Calculated properties

H in an interstitial site at the coherent twin boundary with (112) twin plane in Nb (Im-3m) (after sliding sideways from the ideal structure) was studied in PBEsol on r²SCAN geometries (remark: not checked against measurements; the reference site may not be converged), where its segregation energy for the most stable site in the planar fault, with negative values meaning binding equals 0.043 eV and its segregation energy at the lowest-energy site near the fault (negative = bound) equals 0.027 eV.

Mn on Al's site at the antiphase boundary on (110) in NiAl (Pm-3m) (with a shift of 1/2[1-11], after sliding sideways from the ideal structure) was studied in r2SCAN (remark: not checked against measurements), where its ΔE_seg (site adjacent to the fault plane, nearest position, negative = segregation favored) equals -0.073 eV.

Within RPBE on r²SCAN geometries, Ir replacing Ru at the coherent twin interface with (10-12) twin plane in Ru (P63/mmc) (remark: not checked against measurements) is found to have an E_seg at the tighter in-plane site of the fault, negative for binding of 0.054 eV and a segregation energy at the lowest-energy site near the fault (negative = bound) of 0.016 eV.

Interstitial He at the I2 stacking fault on (0001) in AlN (P63mc) (charge 0) was studied in PBEsol on r²SCAN geometries (remark: not checked against measurements), where its segregation energy for the most stable site in the planar fault, with negative values meaning binding equals 0.320 eV and its segregation energy at the lowest-energy site near the fault (negative = bound) equals -0.005 eV.

substitutional Cl on the Si site 3.1 Å below the Ni-terminated δ-Ni2Si(100) surface (axes b < a < c) was studied in r²SCAN+rVV10 on rescaled rev-vdW-DF2 geometries (remark: the same calculation in rev-vdW-DF2 missed its lab check on pure metals; reference state: metastable, as a structure with a displaced host atom lies lower), where its seg. energy (ref. like site at depth 3.5 Å, negative favors this site) equals 0.23 eV.

F in place of one Co atom 3.0 Å below the Co/Si-terminated CoSi(100) surface (F relaxes off the site) was studied in RPBE on rescaled rev-vdW-DF2 geometries (remark: the same calculation in rev-vdW-DF2 missed its lab check on pure metals), where its seg. energy (ref. like site at depth 4.3 Å, negative favors this site) equals -0.56 eV.

Re on Cu's site at the extrinsic stacking fault on (111) in Cu (Fm-3m) was studied in r2SCAN (remark: not checked against measurements), where its ΔE_seg (site adjacent to the fault plane, nearest position, negative = segregation favored) equals 0.029 eV and its segregation energy at the lowest-energy site near the fault (negative = bound) equals 0.008 eV.

Within HSE06 on r²SCAN geometries (VASP), B_Ga at the (111) extrinsic stacking fault in GaAs (gallium arsenide) (F-43m) (charge 0) (remark: not checked against measurements) is found to have a ΔE_seg (site adjacent to the fault plane, nearest position, negative = segregation favored) of -0.002 eV and a segregation energy at the lowest-energy site near the fault (negative = bound) of -0.008 eV.

Within PBEsol on rescaled r²SCAN geometries (VASP), Cd on Al's site at the intrinsic stacking fault on (111) in AlP (F-43m) (charge -1) (remark: not checked against measurements; uncertain by about 0.005 eV from the potential step across the fault) is found to have a dopant segregation energy at the site closest to the fault plane, taken from the side of the polar fault with the lower dopant energy, negative values meaning segregation is favored of 0.013 eV and a minimum segregation energy over sites near the planar fault, for the side of the polar fault on which the defect has the lower energy, negative if bound to the fault of -0.016 eV.

Substitutional Cd on the Au site at the (111) intrinsic stacking fault in Au (Fm-3m) was studied in PBEsol on rescaled r²SCAN geometries (VASP) (remark: not checked against measurements), where its ΔE_seg (site adjacent to the fault plane, nearest position, negative = segregation favored) equals -0.054 eV.

Within PBEsol on r²SCAN geometries, copper interstitial at the I_1 intrinsic stacking fault on the (0001) plane in GaN (gallium nitride) (P63mc) (charge +1) (remark: not checked against measurements) is found to have a minimum segregation energy over sites in the planar fault, for the side of the polar fault on which the defect has the lower energy, negative if bound to the fault of -0.084 eV.

Al-site Zr at the (111) superlattice intrinsic stacking fault in Al3Sc intermetallic (Pm-3m) (with a shift of 1/3[-1-12]) was studied in PBEsol on r²SCAN geometries (remark: not checked against measurements), where its ΔE_seg (site adjacent to the fault plane, nearest position, negative = segregation favored) equals -0.143 eV and its segregation energy at the lowest-energy site near the fault (negative = bound) equals -0.211 eV.

Within HSE06 on r²SCAN geometries, antimony occupying the silicon site at a single Shockley fault with (4,2) stacking on the (0001) plane of SiC (P63mc) (6H polytype, Zhdanov numbers counted towards the Si face, charge +1) (remark: not checked against measurements) is found to have a dopant segregation energy at the site closest to the fault plane, taken from the side of the polar fault with the lower dopant energy, negative values meaning segregation is favored of 0.058 eV and a minimum segregation energy over sites near the planar fault, for the side of the polar fault on which the defect has the lower energy, negative if bound to the fault of 0.005 eV.

I in place of one Ti atom 2.8 Å below the Si/Ti-terminated C54-TiSi2(131) surface (axes a < b < c, I relaxes off the site) was studied in rev-vdW-DF2 (remark: this method missed its lab check on pure metals; a host atom moved far off its site; metastable, as a structure with a displaced host atom lies over 1 eV lower; reference state: metastable, as a structure with a displaced host atom lies lower), where its seg. energy (ref. like site at depth 4.6 Å, negative favors this site) equals -0.52 eV.

Interstitial H atom at an intrinsic stacking fault (ISF) on (111) in InP (indium phosphide) (F-43m) (charge +1) was studied in PBEsol on rescaled r²SCAN geometries (VASP) (remark: not checked against measurements; uncertain by about 0.005 eV from the potential step across the fault), where its minimum segregation energy over sites in the planar fault, for the side of the polar fault on which the defect has the lower energy, negative if bound to the fault equals -0.044 eV.

In on Si's site at the coherent twin boundary on (111) in Si (Fd-3m) (charge -1) was studied in r²SCAN (VASP) (remark: not checked against measurements), where its ΔE_seg (site adjacent to the fault plane, nearest position, negative = segregation favored) equals -0.071 eV.

Ga replacing Zn at the coherent twin interface with (111) twin plane in ZnSe (zinc selenide) (F-43m) (a rotation twin, charge +1) was studied in r2SCAN (remark: not checked against measurements), where its dopant segregation energy at the site closest to the fault plane, taken from the side of the polar fault with the lower dopant energy, negative values meaning segregation is favored equals 0.006 eV and its minimum segregation energy over sites near the planar fault, for the side of the polar fault on which the defect has the lower energy, negative if bound to the fault equals -0.003 eV.

Within HSE06 on r²SCAN geometries (VASP), Te substituting for Sb at the (110) antiphase boundary in GaSb (gallium antimonide) (F-43m) (charge +1) (remark: not checked against measurements) is found to have a ΔE_seg (site adjacent to the fault plane, nearest position, negative = segregation favored) of 0.235 eV and a segregation energy at the lowest-energy site near the fault (negative = bound) of -0.026 eV.

Within RPBE on rescaled rev-vdW-DF2 geometries, O in place of one N atom in the top plane of the TiN(100) surface (remark: the same calculation in rev-vdW-DF2 missed its lab check on pure metals; reference state: run without spin, though it may be magnetic) is found to have a seg. energy (ref. like site at depth 4.3 Å, negative favors this site) of -0.53 eV.

Ti substituting for W at the unstable stacking fault for 1/2[11-1] slip on (112) in W (Im-3m) was studied in PBEsol on r²SCAN geometries (remark: not checked against measurements), where its ΔE_seg (site adjacent to the fault plane, nearest position, negative = segregation favored) equals 0.122 eV.

Within r²SCAN+rVV10 on rescaled rev-vdW-DF2 geometries, Ge in place of one Sc atom in the top plane of the Sc-terminated ScSi(010) surface (axes c < a < b) (remark: the same calculation in rev-vdW-DF2 missed its lab check on pure metals; run without spin, though it may be magnetic; reference state: run without spin, though it may be magnetic) is found to have a seg. energy (ref. like site at depth 4.8 Å, negative favors this site) of -1.28 eV.

Substitutional Sn on the In site at the (111) intrinsic stacking fault in InAs (indium arsenide) (F-43m) (charge +1) was studied in PBEsol on rescaled r²SCAN geometries (VASP) (remark: not checked against measurements; uncertain by about 0.005 eV from the potential step across the fault), where its dopant segregation energy at the site closest to the fault plane, taken from the side of the polar fault with the lower dopant energy, negative values meaning segregation is favored equals 0.015 eV and its minimum segregation energy over sites near the planar fault, for the side of the polar fault on which the defect has the lower energy, negative if bound to the fault equals 0.002 eV.

Al on Pt's site at the coherent twin boundary on (111) in Pt (Fm-3m) was studied in RPBE on r²SCAN geometries (remark: not checked against measurements), where its ΔE_seg (site adjacent to the fault plane, nearest position, negative = segregation favored) equals 0.015 eV and its segregation energy at the lowest-energy site near the fault (negative = bound) equals -0.017 eV.

An interstitial potassium atom at an extrinsic-type stacking fault lying in the (111) plane of Ge (Fd-3m) (charge +1) was studied in PBEsol on rescaled r²SCAN geometries (VASP) (remark: not checked against measurements), where its segregation energy E_seg for the most favourable site at or adjacent to the fault (negative for binding) equals -1.160 eV.